Formula; Symmetry; System; Functional; Magnetization M [μB/atom]
UPt2In; I4/mmm, No. 139; (001)-plane biaxial strain: +3%; rev-vdW-DF2; 0.00